Formula, Symmetry, Case, Functional, Remark, Result
dissociation step H2(a) → 2 H(a) over Ir(111) with an adlayer of 2.9 PF3 per nm², -, 1.03 nm² cell, r2SCAN+rVV10//rev-vdW-DF2, not checked against measurements, reaction energy (each species adsorbed separately) -1.06 eV
SiH2CH3 adsorbate on the Si-terminated (111) surface of CoSi2 precovered with 3.4 C₂H₅C₅H₄ per nm², -, 1.49 nm² cell, rev-vdW-DF2, this method missed its lab check on clean surfaces; the layer has a lower arrangement that the search missed, "formation energy (against CH4(g), SiH4(g) and H2(g)) -0.22 eV"
perovskite RbNbO3, -, "stress-free, space group Amm2, pseudocubic axes a ≤ b ≤ c, single domain at 0 K and fixed strain", r2SCAN+rVV10 with PBEsol's Born charges and ε∞, "this method missed its lab check; the perovskite cell is probably only metastable; the soft mode is very sensitive to the pseudopotentials; the cell is polar, so this may be a frozen ferroelectric's response; one mode may be slightly unstable", permittivity between fields of ±1 MV/cm (along a) 172; polarization induced by 1 MV/cm (along a) 15.13 μC/cm²; energy density stored at 1 MV/cm (along a) 4.37 J/cm³
solid Ga(hfac)(Me)2, -, "molecular crystal, space group I41/a, 8 formula units per primitive cell, hypothetical packing copied from the In analogue, an ordered model of a disordered crystal", r2SCAN-D4//rev-vdW-DF2, the same calculation in rev-vdW-DF2 missed its lab check on differences between like compounds, sublimation enthalpy at 298 K 65.0 kJ/mol
diamond cubic silicon, Fd-3m, "N–O defect pair (N_Si–O_i), net spin 0 μB at charge +1 and 1 μB at charge 0", r²SCAN, this method missed its lab check, transition level above valence band (+1/0) 0.00 eV; transition level below conduction band (+1/0) 0.77 eV
WSe2, -, "recoiling W atom, 2H polytype, bonded to 6 Se, 150-atom cell at 0 K, at r2SCAN+rVV10's lattice, kicked along [-1 0.52 0.48 0.11], 36° from pointing at a bonded neighbour, on a line that passes 0.9 Å from the W atom 3.2 Å ahead, one trajectory after a recoil of 51.4 eV", r2SCAN molecular dynamics, -, time of the highest potential energy 194.5 fs; distance of the struck atom from its site (at the highest potential energy) 3.81 Å; closest Se-Se approach in the cell 1.95 Å; closest Se-W approach in the cell 1.87 Å; closest W-W approach in the cell 1.70 Å
N_O with added H near the a-Al2O3/a-In3GaZn2O8 interface, -, 6.9 Å into the amorphous In3GaZn2O8 from interface 1, HSE, one site in one model; its depth differs with its charge, net spin moment (charge state +2) 0.00 μB
clean GaAs(110), -, "adsorbed product of the step N2H4 → NHNH2* + H* (N2H4 dissociates at a bond to H), coverage 0.74 per nm²", r2SCAN on r2SCAN+rVV10 geometries, the product may have lower forms, shift of the vacuum level by the adsorbate (relative to the adsorbate-free surface) -0.39 eV